Computed values

Compound	Case	Functional	Remark	Result
dissociative (e,2e) reaction of gas-phase SiHFBrI leading to neutral SiHFI and the Br⁺ ion	-	PBE0-D3(BJ)//ωB97X-D3(BJ)	not checked against measurements	reaction threshold energy from thermochemistry at 0 K 15.67 eV
gaseous Mo(NH3)⁻	sextet, anion of: amminemolybdenum	PBE0-D3(BJ)//ωB97X-D3(BJ)	the ion is at best metastable	electronic energy of the octet relative to the sextet 0.21 eV
wurtzite AlN with Sc on 16.7% of the cation sites, with the dopants confined to every second basal plane	stress-free, Al40Sc8N48 cell	r2SCAN+rVV10	the same calculation in HSE06 missed its lab check	calculated bandgap energy (counting any defect levels) 4.2 eV
reaction Zr(CH2)* → Zr* + CH2* on Si-terminated ZrSi2(021) (axes c < a < b)	-	rev-vdW-DF2	-	Zr-C separation at the saddle point for the dissociating bond 3.06 Å; TS imaginary mode frequency with a frozen slab (absolute value) 179 1/cm; q_ads(TS), net Bader charge -0.06 e; ZPVE correction to the forward barrier height -0.01 eV